Task: estimate the r²SCAN+U+rVV10 result for RbInCrCl6 in C2.
Answer: enthalpy of formation -1.57 eV/atom

Q: What does DFT-r2SCAN give for Tl2Cu2ZrS4 in C2/m?
A: The enthalpy of formation is -0.90 eV/atom.

Task: estimate the DFT-r2SCAN result for CaScIn6 in P4/mmm.
Answer: enthalpy of formation -0.40 eV/atom

Q: What does DFT-r2SCAN give for LiV2O6H in C2/c?
A: The enthalpy of formation is -2.25 eV/atom.

Q: What does r²SCAN+rVV10 give for C42H24N4 in P-1?
A: The enthalpy of formation is 0.10 eV/atom.

Q: What does r²SCAN+U give for Fr2NaNpCl6 in Fm-3m?
A: The enthalpy of formation is -2.32 eV/atom.

Q: What does r²SCAN+rVV10 give for (N2)(AsF5) in P1?
A: The enthalpy of formation is -1.68 eV/atom.

Task: estimate the DFT-r2SCAN result for RhCu5 in C2/m.
Answer: enthalpy of formation 0.01 eV/atom

Q: What does r²SCAN+rVV10 give for C9H10ClNO3 in Cc?
A: The enthalpy of formation is -0.35 eV/atom.

Q: What does r²SCAN+rVV10 give for KPbSnBr6 in P-31c?
A: The enthalpy of formation is -1.08 eV/atom.

Q: What does r²SCAN+rVV10 give for AgAuTe in C2/m?
A: The enthalpy of formation is -0.06 eV/atom.

Q: What does r²SCAN+rVV10 give for Ba6SbP2I3 in C2/m?
A: The enthalpy of formation is -1.69 eV/atom.